Compound & Symmetry & System & Functional & Remark & Anisotropic ¹⁹³Ir hyperfine constant b (A∥ = a + 2b) [MHz] \\
\hline
rutile titanium dioxide & - & substitutional iridium impurity at the titanium site, charge 0, spin 1/2, about C2h symmetry, nucleus: Ir with 6 O at 1.96 to 2.02 Å, part of the defect and with the most spin & DD-PBE0 on HSE06 geometries & transition-metal guests' couplings missed their lab check; the orbital term is left out, and may be large; the isotropic part lacks core polarization & -20.3 \\
α-quartz silica & P3$_2$21, trigonal & substitutional iridium impurity at the silicon site, charge -2, spin 1/2, about C1 symmetry, nucleus: Ir with 4 O at 1.98 to 2.05 Å, part of the defect and with the most spin & DD-PBE0 on HSE06 geometries & transition-metal guests' couplings missed their lab check; the orbital term is left out, and may be large; the isotropic part lacks core polarization & -23.2 \\
alpha-gallium nitride & - & iridium in an interstitial position, charge +2, spin 1/2, about Cs symmetry, nucleus: Ir with 3 N at 1.74 to 2.18 Å and 4 Ga at 2.33 to 2.73 Å, part of the defect and with the most spin & hybrid DFT (HSE06) & transition-metal guests' couplings missed their lab check; this charge is never the stable one; the orbital term is left out, and may be large; the isotropic part lacks core polarization; in a test radical the isotropic part was over 25% off the all-electron value & -18.3 \\